[HSE] V_Si near the interface of SiO2 on the polar faces of 4H-SiC, 0.7 Å into the 4H-SiC from interface 1, the Si face, (0001), of 4H-SiC against SiO2, at a site bonded to 3 C + 1 O (remark: one site in one model; its rebonding leaves an atom further out short of a bond; a broken-symmetry spin state; this method missed its lab check): C-13 isotropic hyperfine constant (A_iso) on the maximum-spin atom, charge state -1 = 107.5 MHz